Calculated properties

When LuCsTe2 (space group P63/mmc) is calculated with r2SCAN+rVV10, the mean electron effective mass is 0.44 m_e.
We ran GW (G0W0 from r2SCAN) on Au2MgF8 (space group P21/c) and found that its calculated least direct gap is 6.17 eV, its quasiparticle weight at valence top is 0.79, its quasiparticle weight at conduction bottom is 0.81, its calculated band gap with spin-orbit coupling is 6.01 eV and its calculated least direct gap with spin-orbit coupling is 6.04 eV.
When CrAlSe3 (space group Cmc21) is calculated with r2SCAN+rVV10, the hole mass within layers is 2.0 m_e, the hole density of states mass is 1.3 m_e, the effective density of valence states at 300 K is 3.9e+19 per cm³, the distance to the next valence band of its spin is 0.00 eV and the distance to the valence top of the other spin is 0.09 eV.
We ran DFT-r2SCAN on ZnIr2Ca2 (space group Immm) and found that its formation energy is -0.49 eV/atom.